an N vacancy near the interface of Si3N4 on Si(001), 0.5 Å into the Si from interface 2, at a site bonded to 3 Si by r²SCAN (remark: one site in one model; shallow levels aren't counted) => stable charge with the Fermi level at the VBM of Si 1 e, stable charge with the Fermi level at the CBM of Si -1 e
a Si dangling bond (backed by three Si) near the interface of ZrO2/SiO2 on Si(001), 0.6 Å into the Si from interface 1, the upper (001) face of Si against SiO2 by r²SCAN (remark: one site in one model; shallow levels aren't counted) => stable charge with the Fermi level at the VBM of Si 0.00 e, stable charge with the Fermi level at the CBM of Si -1 e
H_i near the SiO2/Si(001) interface in model 2, 1.9 Å deep in the Si from interface 2, bonds to 2 Si at charge +1 vs. 1 Si at charge -1 by TASK (remark: one site in one model; shallow levels aren't counted) => stable charge with the Fermi level at the VBM of Si 1 e, stable charge with the Fermi level at the CBM of Si -1 e
threefold-coordinated Si atom bonded to two Si and one O, close to the interface of Al2O3/SiO2 on Si(001), 0.5 Å above the lower Si(001)/SiO2 interface, in the Si, interface 4 by HISS (remark: one site in one model; shallow levels aren't counted) => stable charge with the Fermi level at the VBM of Si 1 e, stable charge with the Fermi level at the CBM of Si 0.00 e